Formula, Case, Method, Remark, Result
an N vacancy near the interface of Si3N4 on the polar faces of Al0.25Ga0.75N, "1.2 Å into the amorphous Si3N4 from interface 1, the metal face, (0001), of Al0.25Ga0.75N against Si3N4", HISS, one site in one model; the same calculation in HSE06 missed its lab check, Fermi level position above the Al0.25Ga0.75N VBM where the stable charge state changes between +3 and +1 1.45 eV; Fermi level position above the Al0.25Ga0.75N VBM where the stable charge state changes between +1 and 0 3.39 eV; Fermi level position above the Al0.25Ga0.75N VBM where the stable charge state changes between 0 and -1 3.63 eV
"Ga dangling bond (backed by three N) after O addition, near the interface of SiO2 on the polar faces of Al0.25Ga0.75N", "0.6 Å into the Al0.25Ga0.75N from interface 1, the metal face, (0001), of Al0.25Ga0.75N against SiO2", HISS, one site in one model; a metastable level in HSE06; a lower structure may be missing; the passivant also bonds to other atoms; the same calculation in HSE06 missed its lab check, Fermi level position above the Al0.25Ga0.75N VBM where the stable charge state changes between 0 and -1 1.42 eV